Calculated properties

PBEsol + harmonic transition-state theory on rescaled r2SCAN geometries and vibrations predicts that interstitial chlorine diffusion in cubic HfC [Fm3̄m, No. 225] (resting configuration: Cl substitutes for C and expels it, in 1 bar HCl + 1 bar H₂, ideal dilute solution without compound formation) (remark: not checked against measurements; a lower path may have been missed) has a log₁₀ of the permeability Φ (atoms m⁻¹ s⁻¹) at 100 °C of -122.8, a log₁₀ of the permeability Φ (atoms m⁻¹ s⁻¹) at 400 °C of -60.5 and a log₁₀ of the permeability Φ (atoms m⁻¹ s⁻¹) at 800 °C of -31.5. r²SCAN gives W on Hf's site in monoclinic HfO2 [P21/c] (remark: the spin is unsure) a W site-projected magnetic moment inside the PAW augmentation sphere, defect charge -3 of 0.78 μ_B. ωB97M-V//ωB97X-D3(BJ) gives the gas-phase oxidative addition MoHCp(CO)2 + CH3CH2I → MoH(C2H5)CpI(CO)2 (remark: this method missed its lab check on activation energies; backside and radical paths weren't searched) an activation enthalpy at 298 K relative to the separated reactants on the singlet surface of 34.8 kJ mol⁻¹. HSE06 on r2SCAN geometries gives an O atom (bonded to 1 Ga and 2 Zn; 2.79 Å from the defect) at an O vacancy (charge 0; the missing O was bonded to 2 Ga and 1 Zn; nearest metals Ga at 1.6 Å, Ga at 1.8 Å, Zn at 2.5 Å, Zn at 3.0 Å and Zn at 3.4 Å) in amorphous ternary oxide containing gallium and zinc in a mole ratio of 1 to 5 (remark: such values missed their lab check; a learned potential made the glass) a ¹⁷O QCC (C_Q) of 5.14 MHz. r²SCAN predicts that the Vac(Ga)–Be(Ga) pair in GaAs (net spin moment: 2 μB for charge -2, 1 μB for charge -3) (remark: the pair isn't bound at some charges; such energies were too low in their lab check) has a vertical transition energy for radiative electron capture, initial charge state -2 of 0.33 eV, an E_opt (vertical), electron photoionization to the conduction band from charge -3 of 0.51 eV, a photon energy of vertical emission on hole capture at charge -3, if radiative of 0.45 eV and an optical ionization energy (vertical) for hole detrapping from charge -2 of 0.63 eV. r2SCAN+rVV10 predicts that the reaction 1/2 N2(g) → N(surface) on N-covered InP(110) at a coverage of 4.1 N atoms/nm², starting from the clean surface (1.47 nm² supercell) (remark: this method missed its lab check on metals; a rebuilt layer, which a real surface needn't reach) has a coverage-averaged reaction energy, 0 → this coverage of 0.05 eV and an avg. reaction energy, initial coverage 2.7 nm⁻², final coverage as stated of 0.03 eV. LAK on r2SCAN geometries gives an O atom (bonded to 3 In and 1 Ga; 3.49 Å from the defect) at an O vacancy holding two H (charge +2; as one H on metal and a hydroxyl; the missing O was bonded to 1 In and 2 Ga; nearest metals Ga at 2.0 Å, Ga at 2.1 Å, In at 2.4 Å, In at 3.0 Å and Ga at 3.7 Å) in amorphous ternary oxide containing indium and gallium in a mole ratio of 2 to 1 (remark: such values missed their lab check; a learned potential made the glass) a ¹⁷O QCC (C_Q) of 2.12 MHz. r2SCAN+rVV10 predicts that the removal of one surface atom as H2O(g) on hydroxylated cubic bixbyite Y₂O₃(111) (initial bridging OH density 3.1 nm⁻²) at an adsorbed HCl coverage of 4.1 nm⁻² (1.94 nm² supercell) (remark: not checked against measurements; a rebuilt layer, which a real surface needn't reach; an upper bound) has a removal energy at the easiest site found, with any ligands taken from the surface of 0.63 eV. r2SCAN ΔSCF on r2SCAN+rVV10 geometries gives a C atom (in C2H6In; bonded to 3 H and In; one of 2 alike) of reacted InMe3 (split into C2H6In (on O) and CH3 (on Ge)) on (OH + H)/Ge(100)-(2×1) (one pair per dimer, all OH on one side of the row) (coverage = 0.78/nm2) (remark: not checked against measurements; other products may be lower) a C 1s core-level shift relative to C bonded to 3 H and In in gas-phase InMe3 of -0.86 eV, an initial-state component of the C 1s core-level shift (CLS) with respect to C bonded to 3 H and In in the free InMe3 molecule of 0.53 eV and a ΔE_FS, final-state part of the C 1s CLS referenced to C bound to 3 H and In in gaseous In(CH3)3 of -1.39 eV. harmonic transition-state theory on optB88-vdW//rev-vdW-DF2 predicts that the reaction SiHCl3* → SiCl3* + H* on Si-terminated tetragonal WSi2(112) precovered with 4.0 N(CH3)2 per nm² (1.24 nm² cell) (remark: the same calculation in rev-vdW-DF2 missed its lab check on clean surfaces' barriers; the barrier may be too low, as DFT didn't follow the whole path; may be too fast, as any rise to the separated fragments isn't counted) has a log₁₀ of the forward rate constant k_f (s⁻¹) at 200 °C of 4.6, a log₁₀ of the forward rate constant k_f (s⁻¹) at 300 °C of 6.0, a log₁₀ of the forward rate constant k_f (s⁻¹) at 400 °C of 7.0 and a base-10 logarithm of the reaction probability per incident gas molecule at 300 °C, if not blocked by the layer of -5.8. RPBE//rev-vdW-DF2 gives H–I bond scission in adsorbed HI to give adatoms on chlorine-precovered Ru(0001) (6.9 Cl atoms/nm²) (supercell area of 1.02 nm²) (remark: not checked against measurements) a reaction energy with each species adsorbed separately of -1.07 eV. HSE06 ΔSCF predicts that an Al atom (bonded to 4 N at 1.88 to 1.91 Å; 4.5 Å from the defect's centre; 5.8 Å into the Al0.25Ga0.75N from the interface at the metal face (0001) of Al0.25Ga0.75N) at interstitial H (charge +1; 3.9 Å into the Al0.25Ga0.75N from the interface at the metal face (0001) of Al0.25Ga0.75N) in a stack of Al₀.₂₅Ga₀.₇₅N with Si₃N₄ films on its polar faces (remark: atoms' shifts narrowly missed their lab check; one small model of the interface; the frozen core made Al's shifts 12% off in test molecules) has an Al 2p CLS vs. the mean BE in the defect-free Al₀.₂₅Ga₀.₇₅N interior of 0.26 eV.